According to HSE06, Sn3Pt2MgSr2 [Cm, no. 8] has a DOS within ~0.2 eV of EF of 0.329 states/eV per atom.
At the HSE06 level, the (100) surface of Cu7GaSi2 [I4/mmm] (4.0 Å film) (remark: doubtful: it includes the strain energy of another functional's geometry) shows a surface energy of 1.0 J/m2.
At the HSE06 level, Tl substituting for Hg in Cd3Hg2S3Se2 [C2] (1 in 6) (remark: doubtful) shows a theoretical widest band gap in the vicinity of the Fermi level of 0.763 eV.
At the r²SCAN+D3(BJ) level, Zr4S5SeTe2 [Pm, no. 6] (remark: doubtful: the average over energy may be far from the value at the Fermi level itself, and can even change the other way) shows a DOS within ~0.4 eV of EF of 0.119 states/eV per atom.
At the rVV10 level, neutral V(Se) (next to 3 Mo) in MoW3Se4Te4 [P-6m2, no. 187] (48-atom host supercell, chemical potentials taken from the elemental phases) shows a formation energy E_f of 3.2 eV.
At the BEEF-vdW level, YCu2Ga2 [I4/mmm] shows a DOS within ~0.4 eV of EF of 0.490 states/eV per atom.
According to v2-sregTM, Bi substituting for Te (next to 2 V and 1 Zr) in a sheet of ZrV2Te6 (1 in 18) (remark: doubtful) has a total spin moment per cell of 9.87 μ_B.
At the rVV10 level, TiZrHfTe6 [P3m1, no. 156] shows a DOS within ~0.4 eV of EF of 0.420 states/eV per atom.
According to HSE06, neutral V(Hf) (site 4 of 4) in Ti2Hf4CN5 [P3m1, no. 156] (48-atom host supercell) has a DOS within ~0.4 eV of EF of 0.234 states/eV per atom.
According to rev-vdW-DF2, neutral Hf(Y) (site 1 of 2) in HfY2CaP4 [P2/m, no. 10] (32-atom host supercell, chemical potentials taken from the elemental phases) (remark: doubtful: it includes the strain energy of another functional's geometry) has a formation energy E_f of 1.3 eV.
According to PBEsol, Pt2YCa [P4/mmm, no. 123] has a DOS within ~0.4 eV of EF of 0.418 states/eV per atom.
According to r2SCAN, PtPdCu2 [Fm-3m] has a formation energy of -0.1 eV per atom.